crystal & space group & functional & remark & net magnetic moment μ [μ_B/atom] \\
\hline
iridium tungsten oxide IrWO$_5$ & I4mm & r²SCAN & - & 0.3 \\
LaAuMn$_2$ intermetallic & R3m & AM05 & not the ground state & 1.9 \\